DFT results

r²SCAN with HSE06 band edges predicts that Cl(O) in Ca2Ge3O8 (#12) (site 4i at 0.39 0 0.54) has a number of singly occupied orbitals in the +1 charge state of 0.00, a number of singly occupied orbitals in the 0 charge state of 1 and a number of singly occupied orbitals in the -1 charge state of 0.00.
r²SCAN+rVV10 gives a Ba2GaSnAs(10-1) slab (#11) (outermost layer Sn, subsurface Ba) a work function φ of 2.97 eV.
r²SCAN+U gives the (111) face of serrabrancaite (MnPO4·H2O) (outermost layer O, subsurface O, from the bulk band edges) an electron affinity of 5.88 eV.
r²SCAN with HSE06 band edges gives V(S) in BiGa2S4 (#126) (in the growth that favours it most) a formation energy at the VBM for charge state +2 of -0.84 eV, a formation energy at the VBM for charge state +1 of 0.72 eV, a formation energy at the VBM for charge state 0 of 1.83 eV, a formation energy at the VBM for charge state -1 of 4.11 eV and a formation energy at the VBM for charge state -2 of 6.36 eV.
HSE06 predicts that a Cu2CdGeTe2Se2(11-1) slab (#5) (outermost layer CuTe, subsurface CuSe, from the bulk band edges) has an electron affinity of 4.86 eV.
r²SCAN gives a CaScS2F(100) slab (#129) (outermost layer CaScS2F, subsurface CaScS2F) an energy of occupied surface states above the valence band maximum of 0.11 eV and a mean in-plane tensile surface stress of 1.0 N/m.
r²SCAN predicts that F on O's site next to Sr on Hf's site in HfO2 (Pca21) (remark: the host may rearrange around F_O–Sr_Hf(+1)) has a (1-/1+) CTL above the VBM of 0.20 eV.
r²SCAN with HSE06 band edges predicts that Ca(Zr) in CaZrV2O8 (#119) (in the growth that favours it most) (remark: further charges may be stable) has a formation energy at the VBM for charge state -1 of 4.92 eV and a formation energy at the VBM for charge state -2 of 6.04 eV.
r²SCAN predicts that the (10-10) surface of Nb2NiAl3 (P63/mmc) (ending in Nb2Al over 2 Al) has a mean in-plane tensile surface stress of 1.2 N/m.
r²SCAN+rVV10 predicts that a CuC4N2H4Cl2(20-1) slab (#12) (outermost layer 2 H, subsurface 2 C) has an energy of occupied surface states above the valence band maximum of 0.12 eV and a mean in-plane tensile surface stress of 0.1 N/m.
r²SCAN predicts that L12 MnPt3 has a net spin moment of 1.14 μB/atom. In experiments on it, the saturation moment per atom is 1.03 μB (Cu3Au type, 77 K).
r²SCAN with HSE06 band edges gives N on S's site in Mg2SnS4 (Pnma) (site 4c at 0.41 0.25 0.3) a (0/3+) CTL above the VBM of 0.60 eV, a (0/3+) CTL below the CBM of 2.64 eV, a (1-/0) CTL above the VBM of 0.85 eV and a (1-/0) CTL below the CBM of 2.39 eV.
HSE06 predicts that Mg(Al) in wurtzite aluminium nitride (remark: further charges may be stable) has a (1-/0) CTL above the VBM of 0.68 eV and a (1-/0) CTL below the CBM of 4.92 eV. When AlN (P63mc) is measured, the defect level above the valence band is 630 meV (for Mg, acceptor). When AlN (wurtzite, P63mc) is measured, the defect level above the valence band is 0.51 eV (for Mg, acceptor).
r²SCAN+rVV10 with HSE06 band edges predicts that V(Ca) in Ca3In2As4 (#58) (site 4g at 0.28 0.2 0) has a (1-/0) CTL above the VBM of 0.01 eV, a (1-/0) CTL below the CBM of 0.86 eV, a (2-/1-) CTL above the VBM of 0.04 eV and a (2-/1-) CTL below the CBM of 0.83 eV.
r²SCAN with HSE06 band edges predicts that Si(Ga) in Ag2GaBSe4 (#82) (in the growth that favours it most) has a formation energy at the VBM for charge state +1 of 0.30 eV, a formation energy at the VBM for charge state 0 of 2.18 eV and a formation energy at the VBM for charge state -1 of 3.52 eV.
r²SCAN with HSE06 band edges predicts that F(O) in MgZnO2 (#156) (site 1a at 0 0 0.61) has a (0/1+) CTL above the VBM of 3.46 eV and a (0/1+) CTL below the CBM of 0.08 eV.